Simulation summary

r2SCAN meta-GGA predicts that rhombohedral B₅Al₂P₄As₃ (space group R3m) has a density of states within about 0.4 eV of the Fermi energy of 0.087 states/eV per atom.

DFT (PBEsol) predicts that orthorhombic Ag₆ScY₃ (space group Amm2) has a volume per atom of 20.8 Å³/atom.

DFT (PBEsol) gives tetragonal TlLi₂SbO₄ (space group I4̄2m) a min. optical phonon freq. at Γ (imag. as negative) of 78.82 cm^-1, a one-third of the trace of the high-frequency dielectric tensor of 4.966, a long-wavelength refractive index n∞ averaged over polarisation directions of 2.229 and an optical anisotropy Δn (ne − no) of -0.058.

HSE06 hybrid DFT gives monoclinic InAgAu₄ (space group C2/m) a bulk elastic modulus of 120 GPa.

HSE06 hybrid DFT gives rhombohedral ordered Ga₁.₅Al₀.₅NP (space group R3m) a volume per atom of 15.6 Å³/atom.

DFT (PBEsol) gives MgGeAs2 (space group I-42d) (at 1.5 GPa) a volume per atom of 24.0 Å³/atom.

rVV10 predicts that monoclinic PtHf₂Se₂S₂Te₂ (space group Cm) has a volume per atom of 25.4 Å³/atom.

r²SCAN+rVV10 gives trigonal SnB₂O₃Br₂ (space group P31m) (remark: without LO-TO splitting) an ω_max(Γ) of 1135 cm^-1.

r2SCAN meta-GGA gives monoclinic Mn₄CdSe₄Te (space group Cm) (remark: not the ground state) a net magnetic moment μ of 2.00 μB per atom.

r2SCAN meta-GGA predicts that rhombohedral ordered In₀.₇₅Al₀.₂₅As₀.₇₅Sb₀.₂₅ (space group R3m) (remark: doubtful) has a κL along the c axis at 300 K of 8.683 W/m-K.

DFT (PBEsol) predicts that cubic Hf₂C (space group Fd3̄m) has a bulk elastic modulus of 156 GPa.

PET-MAD-S 1.6 (machine-learned potential) predicts that tetragonal ordered Ga₀.₂Al₀.₈P₀.₄As₀.₆ (space group I4̄m2) (remark: without LO-TO splitting) has an ω_max(Γ) of 439 cm^-1.

r²SCAN+D3(BJ) predicts that β-C₂H₂O₄ has a computed band-gap energy of 3.69 eV.

SevenNet-0+D3(BJ) (machine-learned potential) predicts that trigonal Nb₂SrBa₃O₉ (space group P3̄m1) has a formation energy of -2.95 eV atom⁻¹.

PET-OMAD-S (machine-learned potential) predicts that orthorhombic TaMo₂TiSi₄ (space group Pmm2) (-1.5% uniaxial strain along [010]) (remark: without LO-TO splitting) has an ω_max(Γ) of 441 cm^-1.

PET-OMat-S (machine-learned potential) gives orthorhombic NbHfN₂ (space group Pmma) a formation energy of -1.41 eV atom⁻¹.

DFT-LDA gives MgTiNiCu (space group F-43m) a formation energy of -0.19 eV atom⁻¹.

DFT (PBEsol) gives Si2CGe (space group P-4m2) a resistivity–mean free path product in the basal plane of 18.94 10⁻¹⁶ Ω m² and a ρ × λ parallel to the c axis of 47.41 10⁻¹⁶ Ω m².

As measured, Ga2O3 (β, C2/m) at ambient pressure has a smallest direct gap of 4.9 eV (ARPES). HSE06 hybrid DFT gives Ga2O3 (space group Ia-3) (at 3 GPa) a computed minimum direct band gap of 4.570 eV.

DFT (PBEsol) gives monoclinic AlGaSSe₂ (space group Cc) a one-third of the trace of the high-frequency dielectric tensor of 6.643 and a long-wavelength refractive index n∞ averaged over polarisation directions of 2.577.

PBEsol+SOC predicts that trigonal Fe₃As₂ (space group P3̄m1) (on the lattice of Ru3As2) (remark: doubtful) has a density of states within about 0.2 eV of the Fermi energy of 1.075 states/eV per atom, a maximum site-projected spin moment of 2.320 μ_B and a highest atom-resolved orbital moment mL in absolute value of 0.077 μ_B.

r2SCAN meta-GGA predicts that trigonal Hg₅MgSe₄Te₂ (space group P3m1) (+1% biaxial strain in the (0001) plane) (remark: without LO-TO splitting) has an ω_max(Γ) of 240 cm^-1.

HISS gives tetragonal Ag₄Nb (space group I4/m) (-3% biaxial strain in the (001) plane) (remark: without LO-TO splitting) an ω_max(Γ) of 196 cm^-1.

optB88-vdW predicts that monoclinic ordered AgAlSe₀.₅S₁.₅ (space group C2) has a formation energy of -0.91 eV atom⁻¹.